Calculated properties

clean p(2×2)-reconstructed Si₀.₅Ge₀.₅(100) surface with asymmetric dimers, surface Si atom (bonded to 3 Ge; 0.9 Å below the surface's top heavy atom) by r²SCAN+rVV10 (remark: one random arrangement of the alloy) -> smallest bond length d(Si–Ge) 2.35 Å, maximum Si–Ge bond length 2.44 Å